Computed values

diamond cubic elemental silicon (Fd-3m), Cl(i) center, in its lowest form at each charge by HSE06 → E(+/0) - E_VBM 1.05 eV, dε(+1/0)/dP, referenced to the VBM -14 meV/GPa, ∂(E_CBM − ε(+1/0))/∂P -3 meV/GPa
gas-phase reaction PdCp(allyl) → Pd(allyl) + Cp by PBE0-D3(BJ) (remark: not checked against measurements) → BDE_298 308.2 kJ/mol, reaction entropy at a temperature of 298 K and a pressure of 1 bar 210 J/(mol K)
gas-phase reaction Co(iPr-fmd)3 → Co(iPr-fmd)2 + iPr-fmd, iPr-fmd: N,N'-diisopropylformamidinato by ωB97M-V//PBE0-D3(BJ) (remark: not checked against measurements; the functionals disagree widely) → BDE_298 163.6 kJ/mol, ΔGr at 298 K and 1 bar 77 kJ/mol, ΔGr at 500 K and 1 bar 21 kJ/mol, ΔGr at 700 K and 1 bar -34 kJ/mol
wurtzite ZnO with 16.7% Mg on the cation sublattice, (0001) film at -1% biaxial strain, one quasi-random Zn40Mg8O48 cell by r2SCAN+rVV10 → density 5.335 g cm⁻³, effective IR-active phonon frequency for E ⊥ c 429 1/cm, effective IR-active phonon frequency for E ∥ c 410 1/cm
W(110) (clean surface), (cyclopentadienyl)tris(dimethylamido)hafnium adsorbed on a full inhibitor layer of 3-hexyne (bound by hexyne → C6H9* + ½ H2; 3.4 per nm²), less one molecule per cell,, 1.48 nm² cell by r2SCAN+rVV10 → minimum C(molecule)–W(surface) distance 2.19 angstrom, precursor Hf height relative to the top of the undisturbed layer (highest heavy atom) 0.2 angstrom, q_Bader of the adsorbed molecule -0.95 e
hydroxylated monoclinic HfO2(-111) surface (2.3 terminal OH/nm², 2.3 bridging OH/nm²), Cl atom (in Cl3MoO; bonded to Mo, and to Hf of the surface; Cl-Mo 2.56 Å, Cl-surface Hf 2.62 Å) of the adsorbed product of the step O-H* + MoOCl4 → O-MoOCl3* + HCl, coverage 0.76 per nm² by PBEsol ΔSCF on r2SCAN+rVV10 geometries (remark: not checked against measurements; the product may have lower forms) → Cl 2p3/2 binding energy minus that of Cl bonded to Mo in gaseous MoOCl4 -2.25 eV
zincite (zinc(II) oxide), Si(Zn)–V(Zn) complex, charge +2, spin 1, about Cs symmetry, nucleus: Zn with 4 O at 1.93 to 2.01 Å, 2.01 Å from the atom with the most spin, mean of 2 alike by HSE06 (remark: the isotropic part lacks core polarization) → zinc-67 hyperfine interaction along the principal axis of weakest coupling -6.65 MHz, zinc-67 hyperfine interaction along the principal axis of intermediate coupling strength -9.59 MHz, ⁶⁷Zn A-tensor principal value (largest by magnitude) -10.1 MHz
bare Cu(111) slab, C atom (in C6H15InN; bonded to 2 H, N and C) of reacted (3-dimethylaminopropyl)dimethylindium (split into C6H15InN (on Cu) and CH3 (on Cu)), coverage 1.14 per nm² by r2SCAN on r2SCAN+rVV10 geometries (remark: other products may be lower) → Bader charge on C in the ground state 0.30 e, QTAIM charge of C in the presence of the core hole, including the hole's charge -0.78 e, number of electrons gained by the adsorbate on core-hole formation from Bader analysis, which overestimates the charge transfer 0.55
an intermediate of the gas-phase ligand exchange RhCl(PF3)2 + BH3 → RhH(PF3)2 + BH2Cl, singlet, with both the old and the new bonds by ωB97M-V//ωB97X-D3(BJ) (remark: not checked against measurements) → H(298 K) − ΣH(free reactants, 298 K) -171.1 kJ/mol
adsorbed cyclo[CCCCHCHCH] on the Si-terminated tetragonal WSi2(112) surface by rev-vdW-DF2 → total net Bader charge summed over the adsorbate atoms -1.96 e, ΔΦ upon adsorption (1 adsorbate per 1.24 nm²) -0.32 eV, upper end of the adsorbate's harmonic vibrational spectrum 3083 1/cm
Si dangling bond (backed by two Si and one O) near the interface of SiO2 on Si(001) under 1.5% biaxial compression, 0.8 Å into the Si from interface 2 by HSE06 (remark: one site in one model) → integrated spin density in charge state 0 1 μ_B, d(Si–O), shortest bond of the Si atom, q = 0 1.634 angstrom, IAO atomic charge of Si for the defect in charge state 0 0.55 e, Hirshfeld spin population of the most spin-polarized atom, Si, charge state 0 0.51 μ_B
adsorbate-free Au(111) surface, ordered monolayer of the phosphonic acid C12H27O3P (R-PO(OH)2 → RPO3* + H2, R = dodecyl) by r2SCAN+rVV10 on rev-vdW-DF2 geometries (remark: not checked against measurements; without the herringbone reconstruction; a small difference, which magnifies errors) → reaction energy per additional molecule as coverage goes from 3.43 to 3.92 nm⁻² (negative if favourable) -0.1 eV, reaction energy per additional molecule as coverage goes from 3.92 to 4.58 nm⁻² (negative if favourable) 0.5 eV
reaction Ni(CH2CHCH2)Cp(g) + 1.089 AlH(CH3)2(g) → NiAl(s) + 0.08929 AlCp(g) + 1.946 CpH(g) + 11/4 H2(g) by rev-vdW-DF2 (remark: this method missed its lab check, putting depositions too far uphill) → electronic energy change of the reaction, ΔE -0.80 eV, ΔrG at 200 °C, pi = 1 bar for every gas -2.35 eV, ΔrG at 300 °C, pi = 1 bar for every gas -2.60 eV, ΔrG at 400 °C, pi = 1 bar for every gas -2.85 eV
a vacancy of O at the 180° domain wall on (110) in polar orthorhombic (Pca21) Hf0.5Zr0.5O2, with the tetragonal pattern reversed and the polar layers in register, cations ordered in planes that alternate along c, charge 0, defect at (0.25, 0.25, 0.25) of the non-polar parent's cell, 4-fold O site, one defect per 74 Å² of wall, wall moving with oxygen crossing the cation plane by LDA on r2SCAN+rVV10 geometries (remark: not checked against measurements; depends on the cell's width) → activation energy of the single wall step that crosses the defect, taken in the easier direction 0.213 eV, barrier to the wall stepping through the defect in the less favourable direction 0.278 eV, overall DW propagation barrier across the defect site (easier direction) 0.310 eV, overall energy barrier for the domain wall to pass the defect, harder direction 0.347 eV, pristine-wall migration barrier for the same area of wall 0.257 eV
gas-phase dissociation TeCl(SMe)⁺ → Te(SMe)⁺ + Cl by ωB97M-V//ωB97X-D3(BJ) (remark: not checked against measurements; a ground state's spin is unsure) → E_diss at 0 K 2.48 eV
adlayer of acac on Si-terminated NiSi2(111), 1.15 nm² cell, acac: acetylacetonate by rev-vdW-DF2 (remark: not checked against measurements) → adlayer energy of formation normalized per adsorbate, 0.9 adsorbates per nm², reference gases CH4, H2O and H2 4.03 eV, adlayer energy of formation normalized per adsorbate, 1.7 adsorbates per nm², reference gases CH4, H2O and H2 4.06 eV, adlayer energy of formation normalized per adsorbate, 2.6 adsorbates per nm², reference gases CH4, H2O and H2 4.24 eV, adlayer energy of formation normalized per adsorbate, 3.5 adsorbates per nm², reference gases CH4, H2O and H2 4.39 eV, adlayer energy of formation normalized per adsorbate, 4.3 adsorbates per nm², reference gases CH4, H2O and H2 4.45 eV, adlayer energy of formation normalized per adsorbate, 5.2 adsorbates per nm², reference gases CH4, H2O and H2 4.64 eV